When BaRhAs2 (Fmm2) is calculated with DFT (r2SCAN), the interband ε2 at 3 eV is 13 and the interband ε2 at 5 eV is 7.2.

When Mg2TiPd8 (C2/m) is calculated with DFT (r2SCAN), the interband ε2 at 0.5 eV is 66, the interband ε2 at 0.75 eV is 51, the interband ε2 at 1 eV is 46, the interband ε2 at 1.25 eV is 40, the interband ε2 at 1.5 eV is 38 and the interband ε2 at 2 eV is 31.